When PuPt2In7 in I4/mmm is calculated with DFT (r2SCAN), the plasma frequency ω_p is 3.23 eV, the r.m.s. Fermi speed is 3.60 ×10⁵ m/s, the ρλ is 19.7 ×10⁻¹⁶ Ω m², the plasma frequency along the direction where it is lowest is 2.43 eV, the ħω_p (max) is 3.56 eV and the best-axis ρλ is 17.0 ×10⁻¹⁶ Ω m².
When BaPdAgAu in R3m is calculated with DFT (r2SCAN), the plasma frequency ω_p is 4.64 eV, the r.m.s. Fermi speed is 7.23 ×10⁵ m/s, the ρλ is 17.6 ×10⁻¹⁶ Ω m², the plasma frequency along the direction where it is lowest is 2.86 eV, the ħω_p (max) is 5.31 eV and the best-axis ρλ is 13.8 ×10⁻¹⁶ Ω m².
We ran DFT (r2SCAN) on Pd3CuS in P21 and found that its plasma frequency ω_p is 2.94 eV, its r.m.s. Fermi speed is 3.11 ×10⁵ m/s, its ρλ is 19.2 ×10⁻¹⁶ Ω m², its plasma frequency along the direction where it is lowest is 2.69 eV, its ħω_p (max) is 3.25 eV and its best-axis ρλ is 14.9 ×10⁻¹⁶ Ω m².
We ran DFT (r2SCAN) on LaCu2Zn9 in I41/amd and found that its plasma frequency ω_p is 3.66 eV, its r.m.s. Fermi speed is 5.81 ×10⁵ m/s, its ρλ is 23.4 ×10⁻¹⁶ Ω m², its plasma frequency along the direction where it is lowest is 3.20 eV, its ħω_p (max) is 3.87 eV and its best-axis ρλ is 20.7 ×10⁻¹⁶ Ω m².
When Mn4Co4GeSi3 in Pm is calculated with DFT (r2SCAN), the plasma frequency ω_p is 2.93 eV, the r.m.s. Fermi speed is 4.86 ×10⁵ m/s, the ρλ is 32.7 ×10⁻¹⁶ Ω m², the plasma frequency along the direction where it is lowest is 2.72 eV, the ħω_p (max) is 3.03 eV and the best-axis ρλ is 29.2 ×10⁻¹⁶ Ω m².
We ran DFT (r2SCAN) on Ti6Ni5Cu in P-1 and found that its plasma frequency ω_p is 2.31 eV, its r.m.s. Fermi speed is 1.92 ×10⁵ m/s, its ρλ is 19.4 ×10⁻¹⁶ Ω m², its plasma frequency along the direction where it is lowest is 1.54 eV, its ħω_p (max) is 2.80 eV and its best-axis ρλ is 13.9 ×10⁻¹⁶ Ω m².
When ScNi2Sn in P63/mmc is calculated with DFT (r2SCAN), the plasma frequency ω_p is 3.34 eV, the r.m.s. Fermi speed is 4.43 ×10⁵ m/s, the ρλ is 19.9 ×10⁻¹⁶ Ω m², the plasma frequency along the direction where it is lowest is 2.25 eV, the ħω_p (max) is 4.84 eV and the best-axis ρλ is 9.87 ×10⁻¹⁶ Ω m².
We ran DFT (r2SCAN) on YRu2B2 in Fddd and found that its plasma frequency ω_p is 2.88 eV, its r.m.s. Fermi speed is 4.25 ×10⁵ m/s, its ρλ is 27.0 ×10⁻¹⁶ Ω m², its plasma frequency along the direction where it is lowest is 1.72 eV, its ħω_p (max) is 3.50 eV and its best-axis ρλ is 19.5 ×10⁻¹⁶ Ω m².